Computed values

[PBEsol] Ge₇Si₆Sn (R3, no. 146), -0.8% biaxial strain parallel to (0001): ε_zz (z normal to the (0001) plane) = 0.351 %
[PBEsol] Co₆NbTa (P-6m2, no. 187), -2.4% biaxial strain parallel to (0001): ε_zz (z normal to the (0001) plane) = 1.497 %
[PBEsol] YLiSi (P-62m), -1.2% biaxial strain in the (0001) plane: ε_zz (z normal to the (0001) plane) = 0.770 %
[PBE+D3(BJ)] Mo₂ReS₈W (P3m1, no. 156), +3.6% biaxial strain parallel to (0001): ε_zz (z normal to the (0001) plane) = -1.362 %
[PBEsol] FePtNi (P3m1), -2% biaxial strain in the (0001) plane: ε_zz (z normal to the (0001) plane) = 1.376 %
[PBEsol] Co₃Ru (R-3m, no. 166), -3% biaxial strain parallel to (0001): ε_zz (z normal to the (0001) plane) = 1.678 %
[PBEsol] C14 Laves phase Fe₂Nb, -4.5% biaxial strain parallel to (0001) (remark: doubtful): ε_zz (z normal to the (0001) plane) = 3.965 %
[PBE] AsGa₂Sb (P3m1, no. 156), +1% biaxial strain parallel to (0001): ε_zz (z normal to the (0001) plane) = -0.349 %